Simulation summary

Q: What does DFT-PBE give for neutral V_{Ag} (7-fold site) in BaAg4Sb2 (R-3m) (28-atom host supercell)?
A: The density of states within about 0.4 eV of the Fermi energy is 0.188 states/eV per atom.